Computed values

compound & space group & system & method & remark & result \\
\hline
Zr$_{6}$C$_{3}$O$_{2}$ & C2/m & interstitial B & r2SCAN & - & binding energy of one added B atom 0.81 eV; volume that one added B atom takes up 5.1 Å³; change of the cell's net moment with one B atom added 0.00 μB \\
Mg2C3 & C2/m & interstitial B & r2SCAN & with one C atom pushed out of its site, with the framework broken & binding energy of one added B atom -2.49 eV \\
HfZr$_{5}$N$_{5}$ & C2/m & interstitial B & r2SCAN & - & binding energy of one added B atom 1.51 eV; volume that one added B atom takes up 4.5 Å³; change of the cell's net moment with one B atom added 0.00 μB \\
Ti$_{3}$Ga$_{2}$N & P4$_{1}$32 & interstitial B & r2SCAN & - & binding energy of one added B atom -2.11 eV; volume that one added B atom takes up 8.7 Å³; change of the cell's net moment with one B atom added 0.00 μB \\
zinc-blende InN & - & interstitial B & r2SCAN & - & binding energy of one added B atom -1.72 eV; volume that one added B atom takes up 20.9 Å³; change of the cell's net moment with one B atom added 0.00 μB \\